Simulation summary

Q: What does r²SCAN with HSE06 band edges give for a niobium-for-zirconium substitution (Nb_Zr) in Ca3ZrSi2O9 (P21/c, monoclinic)?
A: The ZPL (h⁺ capture at q = 0) is 4.14 eV, the dFC (hole capture, initial charge state 0) is 1.27 eV, the mean energy of the phonons coupled to hole capture by a centre of charge 0 is 73 meV, the Huang–Rhys factor S (lower bound, hole capture, q = 0) is 17.3, the classical activation energy for non-radiative capture of a hole by the defect with charge 0 is 1.62 eV and the luminescence peak if a centre of charge 0 captures a hole radiatively is 2.87 eV.

Q: What does r²SCAN+rVV10 give for hexagonal CuS(0001)/orthorhombic BaH2(100)?
A: The shortest interfacial contact distance is 1.57 angstrom and the interfacial dipole shift is 1.14 eV.

Task: estimate the r2SCAN result for Ta3Mo2Au (P4/mmm).
Answer: main component Vzz of the EFG tensor at Au -15.6 ×10²¹ V/m² and EFG asymmetry parameter η at the Au site 0.00

Q: What does r2SCAN give for LiSrPO4 (P61, hexagonal)?
A: The 1D u_rms(Li) at 298 K is 0.108 angstrom, the 1D u_rms(Sr) at 298 K is 0.091 angstrom, the 1D u_rms(P) at 298 K is 0.074 angstrom and the 1D u_rms(O) at 298 K is 0.103 angstrom.